First-principles data

| Formula | Symmetry | Theory | Resistivity times mean free path along worst axis [×10⁻¹⁶ Ω m²] |
|---|---|---|---|
| Fe1 Ir1 Rh4 | #47 | r2SCAN | 11.6 |